{"formula": "gaseous Fe2(iPr-amd)4", "case": "from the crystal with space group C2/c, 2 formula units per primitive cell", "xc": "r2SCAN on an unrelaxed geometry taken from a crystal", "energy of the broken-symmetry S = 0 state relative to the S = 4 state [kJ/mol]": 4.0, "energy difference E(S = 3) minus E(S = 4) [kJ mol⁻¹]": 115, "energy of the broken-symmetry S = 1 state relative to the S = 4 state [kJ/mol]": 117.0, "energy difference E(S = 2) minus E(S = 4) [kJ mol⁻¹]": 227, "energy difference E(S = 5) minus E(S = 4) [kJ mol⁻¹]": 254, "energy difference E(S = 0) minus E(S = 4) [kJ mol⁻¹]": 451}